Simulation summary

At the r²SCAN + spin-orbit coupling + Boltzmann transport with a constant relaxation time level, La2PBr2 (No. 164) (after r2SCAN structural relaxation) (remark: the same calculation in r2SCAN missed its lab check on Hall coefficients for a constant mean free path; without dispersion, so weakly bound layers or chains may lie too far apart; so anisotropic that a polycrystal's value can lie far from the mean; numerically unsure, as it hardly conducts in one direction) shows an ordinary Hall coefficient R_0 at 295 K in a weak field parallel to a (negative for electron-like carriers) of -8.56 ×10⁻¹⁰ m³/C, an ordinary weak-field Hall coefficient at 295 K with the field along the c axis (negative for electron-like carriers) of -7.66 ×10⁻¹⁰ m³/C and a directionally averaged low-field Hall coefficient R_0 at T = 295 K of -8.26 ×10⁻¹⁰ m³/C. According to r²SCAN + spin-orbit coupling + Boltzmann transport with a constant relaxation time, Lu2Ni12P7 (P-6) (r2SCAN structure) (remark: the same calculation in r2SCAN missed its lab check on Hall coefficients for a constant mean free path; a component's sign depends on the scattering that is assumed; so anisotropic that a polycrystal's value can lie far from the mean) has an ordinary Hall coefficient R_0 at 295 K in a weak field parallel to a (negative for electron-like carriers) of 0.280 ×10⁻¹⁰ m³/C, an ordinary weak-field Hall coefficient at 295 K with the field along the c axis (negative for electron-like carriers) of 6.91 ×10⁻¹⁰ m³/C and a directionally averaged low-field Hall coefficient R_0 at T = 295 K of 2.49 ×10⁻¹⁰ m³/C. According to HSE06 + Boltzmann transport with a constant mean free path, HfNiGa (P-62m) (r2SCAN structure) (remark: the same calculation in r2SCAN missed its lab check; may not be converged; so anisotropic that a polycrystal's value can lie far from the mean; numerically unsure, as it hardly conducts in one direction) has an ordinary Hall coefficient R_0 at 295 K in a weak field parallel to a (negative for electron-like carriers) of 0.009 ×10⁻¹⁰ m³/C, an ordinary weak-field Hall coefficient at 295 K with the field along the c axis (negative for electron-like carriers) of 8.08 ×10⁻¹⁰ m³/C and a directionally averaged low-field Hall coefficient R_0 at T = 295 K of 2.70 ×10⁻¹⁰ m³/C. At the HSE06 + Boltzmann transport with a constant relaxation time level, ThSi2-type YSi2 (No. 141) (after r2SCAN structural relaxation) (remark: the same calculation in r2SCAN missed its lab check on Hall coefficients for a constant mean free path) shows an ordinary Hall coefficient R_0 at 295 K in a weak field parallel to a (negative for electron-like carriers) of 0.205 ×10⁻¹⁰ m³/C, an ordinary weak-field Hall coefficient at 295 K with the field along the c axis (negative for electron-like carriers) of -3.84 ×10⁻¹⁰ m³/C and a directionally averaged low-field Hall coefficient R_0 at T = 295 K of -1.14 ×10⁻¹⁰ m³/C.